La<sub>2</sub>BiO<sub>2</sub> (space group Cmcm) / r²SCAN+rVV10 / rigidity modulus 35 GPa / elastic modulus 90 GPa
Sc<sub>12</sub>Co<sub>2</sub>RuSnSi<sub>2</sub> (space group Immm) / r2SCAN / mean formation energy of a set of vacancies 2.16 eV
Cd<sub>4</sub>PS<sub>2</sub>Cl (space group I-4) / r²SCAN+rVV10 / V/N 26.1 A^3/atom
CuTi<sub>35</sub>N<sub>36</sub> (space group P4/mmm), neutral N monovacancy (VN), nitrogen chemical potential at its upper limit / r2SCAN / formation energy E<sub>f</sub> 1.20 eV
LaZn<sub>3</sub>N<sub>3</sub> (space group P6<sub>3</sub>/mmc), neutral N monovacancy (VN), nitrogen chemical potential at its upper limit / r2SCAN / formation energy E<sub>f</sub> 1.94 eV
Y<sub>2</sub>V<sub>2</sub>Si<sub>3</sub>O<sub>12</sub> (space group I4<sub>1</sub>/acd) / r²SCAN+U+rVV10 / largest local moment 1.54 μB / magnetisation μ<sub>0M</sub> 0.00 T / ferromagnetic stabilization energy relative to the lowest competing magnetic order -1 meV per magnetic atom
K<sub>4</sub>MgO<sub>3</sub> (space group P2<sub>1</sub>) / r²SCAN+rVV10 / net magnetization 0.00 μ_B/atom
Ni12Ga4B (space group Im-3m) / r2SCAN / computed band-gap energy 0.00 eV
GaAl<sub>4</sub>P<sub>5</sub> (space group Cmc2<sub>1</sub>) / r2SCAN / net magnetization 0.00 μ_B/atom
Cs<sub>3</sub>TiS<sub>3</sub> (space group C2/m) / r2SCAN / V/N 35.8 A^3/atom
Cd6Si2As5Cl5 (space group C2) / HSE06 / computed band-gap energy 1.76 eV
NiAs-type PtSn (space group P6<sub>3</sub>/mmc) / PBEsol / density ρ 13.01 g/cc / E<sub>compound</sub> − E<sub>competing</sub> phases -77 meV atom⁻¹ / density of states at the Fermi level 0.36 per eV per atom; vs experimental value: density = 13.18 g/cm³ (niggliite, nickeline group)